Computed values

| compound | symmetry | case | method | remark | result |
|---|---|---|---|---|---|
| LiTaCoAl | F$\bar{4}$3m, #216 | - | LDA | doubtful | ε$_{∞}$ (isotropic average) 24.92; long-wavelength refractive index n$_{∞}$ averaged over polarisation directions 4.992 |
| VCr3Ru4 | Im-3m | - | RPA@PBEsol | doubtful: it includes the strain energy of another functional's geometry | energy of mixing ΔE$_{mix}$ (reference states: VRu and CrRu, both in space group Pm$\bar{3}$m) -28.47 meV/atom |
| ordered Mg$_{0.5}$Cd$_{0.5}$S$_{0.75}$Se$_{0.25}$ | P3m1, #156 | Hg$_{\mathrm{Cd}}$ center (next to 1 S and 3 Se), 1-in-8 replacement | r2SCAN | - | calculated largest energy gap near the Fermi level 1.662 eV; calculated energy separation between the highest filled and lowest empty states 1.662 eV |
| LaAg6Al2 | P4/mmm | neutral Ag vacancy (14-fold site), 36-atom cell | optB88-vdW | - | density of states within about 0.4 eV of the Fermi energy 0.458 states/eV per atom |
| Sc3P2Bi | P63/mmc | Hf substituting for Sc (3-fold site), 1 in 18 | HISS | - | density of states within about 0.4 eV of the Fermi energy 0.253 states/eV per atom |
| NbW$_{8}$ | - | (100) slab, ~10 Å thick | HSE06 | - | vacuum work function 4.33 eV |
| hP12-WB$_{2}$ | P6$_{3}$/mmc, #194 | Ag$_{\mathrm{W}}$ center, 1-in-16 replacement | PBEsol | - | energy of substitution 3.69 eV |
| Cu$_{2}$SnCl$_{6}$ | - | isolated sheet | r2SCAN | - | unit cell dimension a 6.411 Å; thickness excluding van der Waals radii 2.870 Å |